Calculated properties

In3Pd2 (P-3m1, No. 164), lead atom occupying an indium lattice site (6-fold site), 11.1% Pb doping; optB88-vdW; density of states within about 0.4 eV of the Fermi level: 0.306 states/eV per atom
Ga5ScZn (P4/mmm, No. 123), neutral interstitial gallium, 28-atom simulation cell; TM; density of states within about 0.4 eV of the Fermi level: 0.363 states/eV per atom